Computed values

- MgVO3 in Cmcm: r2SCAN+U separation of the two highest valence bands in the VBM spin channel 0.00 eV
- rubidium neptunium fluoride RbNpF6 in R-3, No. 148: r²SCAN separation of the two highest valence bands in the VBM spin channel 0.49 eV, energy spacing ΔE between the α- and β-spin valence-band tops 2.66 eV
- lithium uranium neptunium nitride Li2UNpN4 in I-4m2, No. 119: r²SCAN separation of the two highest valence bands in the VBM spin channel 0.02 eV
- Rb2TlFeO4 in I-4: r2SCAN+U separation of the two highest valence bands in the VBM spin channel 0.26 eV
- gadolinium aluminum sulfide Gd3AlS6 in Cmc21, No. 36: r²SCAN separation of the two highest valence bands in the VBM spin channel 0.00 eV
- Li2CeCoO4 in I-42m: r2SCAN+U separation of the two highest valence bands in the VBM spin channel 0.10 eV
- U3F12·H2O in Cm: r2SCAN+U separation of the two highest valence bands in the VBM spin channel 0.00 eV, energy spacing ΔE between the α- and β-spin valence-band tops 2.09 eV
- ThCr2Si2-type RbCo2Se2: r²SCAN separation of the two highest valence bands in the VBM spin channel 0.29 eV